Simulation summary

- Ba₂PdO₃ (Immm), neutral v_Pd, cell size N_atoms = 30: DFT-r2SCAN electronic density of states near the Fermi level (within about 0.4 eV) 0.367 states/eV per atom
- TaNbW2Se8 (Pmm2): PBE+D3(BJ) electronic density of states near the Fermi level (within about 0.4 eV) 0.378 states/eV per atom
- CsCl-type cobalt monosilicide, Pt_Co, with 6.25% platinum: DFT-PBEsol electronic density of states near the Fermi level (within about 0.4 eV) 0.725 states/eV per atom, spin polarisation in the vicinity of the Fermi level -31.54 %, total magnetic moment per cell 6.38 Bohr magnetons, maximum spin magnetic moment on a single atom 0.459 Bohr magnetons
- HfWS2Se2 (P3m1), neutral Se vacancy (next to 3 Hf), 24-atom cell: optB88-vdW electronic density of states near the Fermi level (within about 0.4 eV) 0.240 states/eV per atom
- Ta3Co3Ge2Si (P-62m): revPBE (remark: doubtful: the average over energy may be far from the value at the Fermi level itself, and can even change the other way) electronic density of states near the Fermi level (within about 0.4 eV) 0.753 states/eV per atom
- Ta₃NbC₄ (R3̄m), neutral v_C (next to 3 Nb and 3 Ta), cell size N_atoms = 32: DFT-PBE electronic density of states near the Fermi level (within about 0.4 eV) 0.349 states/eV per atom
- Al2Cu (P-3m1): DFT-PBEsol electronic density of states near the Fermi level (within about 0.4 eV) 0.255 states/eV per atom
- Si₄GeC₃ (P4̄3m): SCAN (remark: doubtful) electronic density of states near the Fermi level (within about 0.4 eV) 0.086 states/eV per atom
- NbSiC₂ (P3m1): DFT-r2SCAN electronic density of states near the Fermi level (within about 0.4 eV) 0.309 states/eV per atom
- AlB2-type titanium diboride: DFT-PBEsol electronic density of states near the Fermi level (within about 0.4 eV) 0.129 states/eV per atom, directionally averaged bare plasma frequency 3.611 eV, in-plane Drude plasma frequency 3.695 eV, Drude plasma frequency for light polarized along c 3.438 eV, mean ρ0 × λ over crystal directions 22.39 10⁻¹⁶ Ω m², bulk resistivity × MFP, basal plane 20.79 10⁻¹⁶ Ω m²
- Zr₅Ge₃ (P6₃/mcm), Sn_Ge, with 16.7% tin: WC electronic density of states near the Fermi level (within about 0.4 eV) 0.530 states/eV per atom
- TaNb3P4 (Pmm2), Hf substituting for Nb (site 3 of 3), under -1.2% of biaxial strain in the (010) plane ({100} on the underlying tetragonal axes), 1 in 12: DFT-r2SCAN (remark: doubtful: the average over energy may be far from the value at the Fermi level itself, and can even change the other way) electronic density of states near the Fermi level (within about 0.4 eV) 0.298 states/eV per atom